With DFT-LDA, we obtain for MnAlSn in I4mm a V/N of 14.6 Å³ per atom.
Calculations on Nb3Mo in Cmcm with vdW-DF-cx yield a calculated bandgap energy of 0.00 eV.